r2SCAN+rVV10 run on a shorted capacitor of wurtzite Al0.67Sc0.33N (0001) between W(110) electrodes, 6 cation planes thick, ordered alloy with zigzag chains of the rarer cation, bcc W strained to fit the film, abrupt single-domain model, at the interface that the polarization points away from (remark: not checked against measurements) finished: interfacial Sc–W contact density (Sc in the film, W in the electrode) = 15.7 per nm², length of the shortest contact between scandium in the film and tungsten in the electrode = 2.71 Å, average Sc(film)–W(electrode) contact distance = 3.31 Å